Calculated properties

Within PBEsol against the same mixture, NbNi5Te2 [I4/mmm] (compare: mixture) is found to have an energy in PBEsol above the mixture of its competing phases of -4 meV per atom.

α-moly disilicide [I4/mmm] (compare: mixture) was studied in PBEsol against the same mixture, where its energy in PBEsol above the mixture of its competing phases equals -192 meV per atom.